Q: What does rev-vdW-DF2 give for substitutional O at the Rh site 4.3 Å below the Al/Rh-terminated RhAl(110) surface (relaxed O position: off-site) (remark: run without spin, though it may be magnetic)?
A: The height of O above the clean surface's top atoms is -5.11 Å, the displacement of O from the lattice site is 1.09 Å, the distance from O to the nearest Al is 2.02 Å, the distance from O to the nearest Rh is 2.12 Å, the Bader charge of O is -1.61 e and the largest displacement of a host atom is 0.23 Å.